Within optB88-vdW//rev-vdW-DF2, the bond-breaking step H2O2* → OOH* + hydrogen adatom on molybdenum (110) with a preadsorbed CH2CHCH2 density of 2.7 nm⁻² (lateral cell area: 1.12 nm²) (remark: the same calculation in rev-vdW-DF2 missed its lab check on clean surfaces' barriers; only an estimate, as no saddle converged; a reactant or product has no intact minimum) is found to have an energy of the transition state relative to the gas-phase reactant of -0.50 eV.

the reaction Al(CH3)F* → Al(CH3)* + F* on Al/Rh-terminated RhAl(110) precovered with 6.9 Al(CH3) per nm² (1.01 nm² cell) was studied in rev-vdW-DF2 (remark: the saddle has no imaginary mode on a rigid slab; the surface itself rearranges; the layer rearranges into a higher form than its reference, and a lower one may exist), where its Al-F distance in the transition state (breaking bond) equals 3.73 Å, its net Bader charge on the adsorbate in the transition state equals -0.73 e and its zero-point correction to the forward barrier equals -0.03 eV.

A complex of substitutional bismuth and substitutional platinum (Bi_Si–Pt_Si) in diamond cubic Si [Fd-3m, cubic] (charge 0, spin 1/2, about Cs symmetry, nucleus: Pt with 3 Si at 2.31 to 2.33 Å and 1 Bi at 2.65 Å, part of the defect and with the most spin) was studied in HSE (remark: the ground state is unsure), where its net spin on the atom (in its Voronoi cell) equals 0.260 electrons, its net s spin on the atom (in its PAW sphere) equals 0.019 electrons, its net p spin on the atom (in its PAW sphere) equals 0.011 electrons and its net d spin on the atom (in its PAW sphere) equals 0.138 electrons.

Within r2SCAN+rVV10, a Cl atom (bonded to Hf; Cl-Hf 2.36 Å) of intact adsorbed HfCl4 on β-Ga2O3 (010) surface without adsorbates (at a coverage of 0.73/nm²) (remark: the surface is metastable, as it has a lower form; at best metastable, as a reacted form is lower; a bond of the surface opens) is found to have a height above the adsorbate-free surface's top heavy atom of 4.0 Å.